{"formula": "NO adsorbed on α-cristobalite SiO2(101) with 4.9 Si-CH3 per nm²", "case": "molecularly adsorbed at 0.61 per nm²", "xc": "r²SCAN+rVV10", "remark": "not checked against measurements; at best metastable, as a reacted form is lower in r2SCAN+rVV10", "adsorption energy (negative if bound) [eV]": -0.16}
{"formula": "ruthenium", "sg": "P63/mmc", "case": "pair of substitutional magnesium (replacing ruthenium) and interstitial carbon atoms, supercell of 96 sites, pair distance 3.29 Å, 3 shared host neighbours, C with 6 neighbouring Ru", "xc": "r2SCAN", "shortest C-Ru distance [Å]": 1.99}